Computed values

According to PBEsol, a neutral Mn-site vacancy (VMn) in manganese monosulfide (space group R-3m, No. 166) (28-atom supercell) has an average displacement of first-nearest-neighbor atoms away from the defect site of 0.110 angstrom and a largest atomic shift in the host crystal of 0.140 angstrom. At the PBE level, P substituting for Te (PTe) in ZrGeTe (space group P4/nmm, No. 129) (site fraction 1/8) shows a lattice constant a of 3.851 angstrom and a ⟨d⟩ from the doped site to its 9 NNs of 3.165 angstrom.